## AlSc$_2$(11-20) (space group P6$_3$/mmc, No. 194)
DFT-r2SCAN results
surface energy: 1.28 J/m²

## Sc2OsIr (space group Fm-3m), (110) surface
DFT-PBEsol results
surface energy: 2.30 J/m²

## R-Nb$_2$O$_5$(311)
DFT-r2SCAN results
surface energy: 0.61 J/m²

## Ga(IO3)3 (space group P63), (11-21) surface
r2SCAN+rVV10 results
surface energy: 0.80 J/m²

## Ag$_4$SO$_4$Te(110) (space group P2$_1$3, No. 198)
DFT-r2SCAN results
surface energy: 0.47 J/m²

## IrHf$_7$O$_{16}$(110) (space group P1, No. 1)
DFT-r2SCAN results
remark: may be polar
surface energy: 1.55 J/m²

## RuInSr$_2$O$_6$(20-1) (space group C2/m, No. 12)
DFT-r2SCAN results
surface energy: 1.55 J/m²

## Al$_3$Zr$_2$(011) (space group Fdd2, No. 43)
r2SCAN+rVV10 results
surface energy: 2.18 J/m²

## Al$_2$Au$_2$Ce(100) (space group P4/nmm, No. 129)
DFT-r2SCAN results
surface energy: 1.29 J/m²

## Al$_3$AuTa$_2$(11-20) (space group P6$_3$/mmc, No. 194)
DFT-r2SCAN results
surface energy: 1.96 J/m²

## Al$_2$MgO$_4$ spinel(100) (space group Fd-3m, No. 227)
r2SCAN+U+rVV10 results
surface energy: 1.59 J/m²
measured: Al2MgO4 (spinel, Fd-3m): mean surface energy 1.8 J/m² (surface enthalpy, average over faces, derived indirectly, oxide melt solution calorimetry)

## Mo2RuB2 (space group Pnnm), (221) surface
DFT-r2SCAN results
surface energy: 2.74 J/m²

## Au$_5$Ag(101) (space group Cm, No. 8)
DFT-r2SCAN results
surface energy: 0.90 J/m²

## InFe$_3$Ge$_2$(20-21) (space group P6/mmm, No. 191)
DFT-r2SCAN results
surface energy: 1.33 J/m²

## alpha-Sr(110)
DFT-r2SCAN results
surface energy: 0.45 J/m²

## SiC$_6$P$_2$H$_{18}$Cl$_4$(101) (space group P2$_1$/c, No. 14)
r2SCAN+rVV10 results
surface energy: 0.14 J/m²

## CePd7Au4 (space group P-1), (-121) surface
DFT-r2SCAN results
surface energy: 1.12 J/m²

## Ni$_2$Nb(100) (space group Fd-3m, No. 227)
DFT-r2SCAN results
surface energy: 2.65 J/m²

## Zr15VO32 (space group P1), (02-1) surface
DFT-r2SCAN results
surface energy: 1.33 J/m²

## InMg$_2$AsN$_4$(110) (space group Pmn2$_1$, No. 31)
DFT-r2SCAN results
surface energy: 1.49 J/m²

## CrW$_3$(211) (space group Fm-3m, No. 225)
DFT-r2SCAN results
surface energy: 3.60 J/m²

## ZrAuGe2 (space group P4/mmm), (111) surface
r2SCAN+rVV10 results
surface energy: 0.96 J/m²

## Y2CuIn8 (space group P4/mmm), (113) surface
DFT-r2SCAN results
surface energy: 0.63 J/m²

## RuSr$_4$O$_6$(11-20) (space group R-3c, No. 167)
DFT-r2SCAN results
surface energy: 0.89 J/m²

## Bi$_3$AgTe$_5$(01-13) (space group P3m1, No. 156)
r2SCAN+rVV10 results
surface energy: 0.44 J/m²

## Pt3SnBi2 (space group Cmcm), (010) surface
r2SCAN+rVV10 results
surface energy: 0.97 J/m²

## PdNi$_7$Si$_8$(001) (space group P-1, No. 2), non-spin-polarized
DFT-PBEsol results
surface energy: 1.97 J/m²

## Mn$_8$NbHf$_3$(0001) (space group P3m1, No. 156)
DFT-r2SCAN results
surface energy: 2.46 J/m²

## Co$_3$ScC(110) (space group Pm-3m, No. 221)
r2SCAN+rVV10 results
surface energy: 2.81 J/m²

## Ga$_3$IrHo$_2$(20-1) (space group Cm, No. 8)
DFT-r2SCAN results
surface energy: 1.06 J/m²

## NiLa$_2$O$_4$(001) (space group Cmce, No. 64)
r2SCAN+U results
surface energy: 1.04 J/m²

## SnAg$_2$K$_2$Se$_4$(011) (space group P2/c, No. 13)
r2SCAN+rVV10 results
surface energy: 0.39 J/m²